Formula & Symmetry & System & Method & Remark & Magnetic moment of the sodium atom in the minimum-energy configuration [Bohr magnetons] & Defect relaxation volume in the ground state [Å3] & Closest Na-Al contact in the lowest-energy structure [Å] & Closest Na-Ni contact in the lowest-energy structure [Å] \\
\hline
Ni$_{2}$Al$_{3}$ & P$\bar{3}$m1 & sodium diffusion via vacancies, substituting for Ni, as a complex with a vacant Ni site & r²SCAN & in the lowest pair an atom of Al has filled the Ni vacancy and left its own site empty & 0 & 11.9 & 2.77 & 2.95 \\